Calculated properties

PbNiLu (P6₃mc) by LDA (remark: doubtful: it includes the strain energy of another functional's geometry) => ΔEf -0.40 eV atom⁻¹
RuV₅Ge₂ (P4̄m2), -2.4% strain along the [100] axis, no transverse cell relaxation by PBEsol => electronic density of states near the Fermi level (within about 0.2 eV) 0.538 states/eV per atom, total energy per atom referenced to zero strain 9.798 meV/atom, longitudinal stress in uniaxial tension (+) or compression (−) -10.43 GPa
Xe (Fm-3m) by DD-PBE0 => calculated minimum direct band gap 10.12 eV [measured: Xe (solid, Fm-3m): band gap 9.28 eV (exciton absorption spectrum)]
FeRb₂Br₅ (I4mm) by TM (remark: not the ground state; doubtful: it includes the strain energy of another functional's geometry) => ΔEf -1.32 eV atom⁻¹
Zn₂HgCdS₄ (Aem2) by Stillinger-Weber (force field) => polycrystalline shear wave velocity 2.264 km/s, Debye temperature (elastic) 268.7 K
AlCuNi₂ (P2/m) by PBEsol => electronic density of states near the Fermi level (within about 0.2 eV) 0.696 states/eV per atom
Sc₂Y₂O (P4/mmm), pressurized to 4 GPa by r2SCAN => mean atomic volume 20.8 A^3/atom
CoIr₂Mo (Cmcm) by MACE-MPA-0 (machine-learned potential) => bulk elastic modulus 325 GPa